1. Ba(110) on CaO(110) (rock salt structure): r2SCAN+rVV10 (remark: this method failed a lab check: a work of adhesion's change between two substrates) work of separation 1.23 J/m², work of adhesion (at most twice the metal's surface energy) 0.798 J/m², contact angle 0 degrees
2. cubic ordered In0.25Al0.75Sb (space group #215): derived from HSE06 and from an estimate of the branch point (r2SCAN+rVV10) shifted height of the branch point above the conduction-band bottom -1.035 eV
3. Fm-3m Na2S(110) on P-62m CaP(10-10): r2SCAN+rVV10 with HSE06 band edges valence offset (film less substrate) -2.56 eV, conduction offset (film less substrate) -0.000589 eV
4. Ni on Ge(111): r2SCAN with HSE06 band edges electron barrier 0.729 eV, hole barrier -0.0768 eV [measured: Ni on Ge: Schottky barrier for electrons 0.49 eV (300 K, n-type, highest reported value)]
5. 4H SiC(0001)A on Pn-3m Cu2O(111): r2SCAN+rVV10 work of separation 3.59 J/m², shortest distance across 1.66 Å, interface dipole 1.56 eV
6. orthorhombic Sb2S3(101)/cubic PbTiO3(100) interface, fit 2: r2SCAN+rVV10 work of separation 0.608 J/m², shortest distance across 2.15 Å, interface dipole 1.21 eV
7. tetragonal TaO2(100)/monoclinic MoO2(100) interface: r2SCAN+rVV10 work of separation 3.08 J/m², shortest distance across 1.94 Å, contact potential 0.510 eV
8. P63/mmc Nb2GaC(0001) on F-43m InSb(111)A: r2SCAN+rVV10 (remark: this method failed a lab check: work of separation) work of separation 3.10 J/m²
9. orthorhombic ScAlN2(110) [wurtzite (10-10)] grown on cubic SrF2(110), fit 2: r2SCAN+rVV10 with HSE06 band edges valence offset (film less substrate) 5.01 eV, conduction offset (film less substrate) 0.153 eV
10. pyrite-type PdAs2(100)/tetragonal BaO2(001) interface: r2SCAN+rVV10 shortest distance across 2.93 Å, interface dipole 0.922 eV
11. BP(001)/Pt interface: r2SCAN with HSE06 band edges (remark: this method failed a lab check: a barrier's change between two contacts on one III–V crystal; this method failed a lab check: a barrier's change between two nitrides or other such compounds on Si or Ge) electron barrier 1.37 eV, hole barrier 0.579 eV
12. Pca21 CoAsS(010) on P63/mmc MoSe2(0001): r2SCAN+rVV10 work of separation 0.339 J/m², shortest distance across 3.26 Å, interface dipole 0.0628 eV